With DFT-HSE06, we obtain for monoclinic PdBrCl (C2/m, No. 12) a computed lowest direct bandgap of 2.44 eV.
With DFT-HSE06, we obtain for monoclinic La2MoN4 (P21, No. 4) a computed band-gap energy of 2.97 eV.
With r2SCAN+U, we obtain for cubic RbPdCrF6 (F-43m, No. 216) a maximum atomic magnetic moment μ_max of 2.48 μ_B, a μ0M of 0.42 T and an energy advantage of parallel spin alignment over the best alternative arrangement of 22 meV per magnetic atom.
With r2SCAN+rVV10, we obtain for cubic Cs2AgUCl6 (Fm-3m, No. 225) a computed band-gap energy of 1.49 eV.
Calculations on K2CuNiF6 (I4/mmm) with DFT-r2SCAN yield a magnetic moment of 0.10 μ_B/atom.
With DFT-PBE, we obtain for Mo5P4 (I4/m) a volume of 15.8 Å³/atom.
Calculations on trigonal KNa5O3 (P3m1, No. 156) with an optimally tuned hybrid (PBE-based) yield an excess of the minimum direct energy gap over Eg as predicted by the optimally tuned hybrid of 0.03 eV, a SR exact-exchange weight from optimal tuning of 28.7 % and a spread of the Wannier function used for tuning of 1.20 Å².
With DFT-r2SCAN, we obtain for tetragonal Ba3Np2Hf2O13 (I4/mmm, No. 139) a maximum atomic magnetic moment μ_max of 0.89 μ_B, a μ0M of 0.00 T and an energy advantage of parallel spin alignment over the best alternative arrangement of -5 meV per magnetic atom.
Calculations on monoclinic Pd3SeS5 (P21, No. 4) with r2SCAN+rVV10 yield a ρ_calc of 5.26 g/cm³, an energy relative to competing phases of 9 meV per atom and a cohesive energy (E_coh) of 3.82 eV per atom.
With r2SCAN+rVV10, we obtain for rhombohedral Tl3SbSe3 (R3m, No. 160) an incompressibility of 23 GPa.
With DFT-r2SCAN, we obtain for KIr2Ge2 (I4/mmm) a magnetic moment of 0.00 μ_B/atom.
With r2SCAN+U, we obtain for orthorhombic CaMnTc2O6 (Pmn21, No. 31) a magnetic moment of 0.00 μ_B/atom.